DFT results

[PET-OMAD-S (machine-learned potential)] Sr2RuGa3 (P63/mmc): elastic stiffness constant C44 = 42.79 GPa, isotropic Poisson ratio (VRH) = 0.257, polycrystalline longitudinal elastic wave velocity vl = 3.781 km s⁻¹, S-wave velocity of the polycrystalline material = 2.163 km s⁻¹, Debye characteristic temperature from elastic data = 259.6 K